PBEsol on HSE06 geometries predicts that a defect pair of substitutional lutetium on the hafnium site and substitutional scandium on the hafnium site in baddeleyite-type hafnium oxide (charge -1, spin 1/2, about C1 symmetry, nucleus: Lu with 7 O at 2.14 to 2.33 Å, part of the defect, 2.24 Å from the atom with the most spin) (remark: this charge is never the stable one; the isotropic part lacks core polarization) has an A$_{iso}$(¹⁷⁵Lu) of -21.8 MHz and an anisotropic ¹⁷⁵Lu hyperfine constant b (A∥ = a + 2b) of 1.00 MHz.